| crystal | space group | theory | remark | mixing enthalpy with respect to P21/m Sb2O2S and P21/m Sb2O2Se [meV atom⁻¹] |
|---|---|---|---|---|
| Sb4O4SeS | Pm | rVV10 | doubtful: the cell and its end members may not have kept one structure | 0.181 |